Q: What does r²SCAN shifted to the HSE06 gap give for BaTi2F11 [Ima2, #46]?
A: The n(0) is 1.52, the ε_inf is 2.30, the n(589 nm) is 1.54, the optical anisotropy Δn in the long-wavelength limit is 0.100, the birefringence (λ = 589 nm) is 0.114 and the Abbe value is 24.

Task: estimate the r²SCAN+SOC result for CsNaMg2As2 [P4mm, #99].
Answer: hole-band spin splitting 0.00 meV and conduction-band spin splitting 0.00 meV

Task: estimate the r²SCAN+rVV10 result for Fr2CeAg2Te4 [C2/m, #12].
Answer: dNN(Ag–Te) 2.81 Å, dNN(Ce–Te) 3.08 Å and dNN(Fr–Te) 3.83 Å

Q: What does r²SCAN give for ZnP2N4 [R-3, #148]?
A: The elastic constant C15 is 2.2 GPa.